Calculated properties

Q: What does PBEsol ΔSCF on r2SCAN+rVV10 geometries give for a surface Pt atom (bonded to H and 9 Pt, and to Si of the adsorbate; 0.2 Å above the adsorbate-free surface's top heavy atom) beside reacted SiH(NMe2)3 (split into C6H18N3Si (on Pt) and H (on Pt)) on clean Pt(111) (surface coverage 0.94 nm⁻²) (remark: its lab check passed, but had no case like this; other products may be lower)?
A: The E_B(Pt 4f7/2) (E_F = 0, calibrated to one experimental line) is 71.64 eV and the ΔBE(Pt 4f7/2) vs. the substrate peak is 0.58 eV.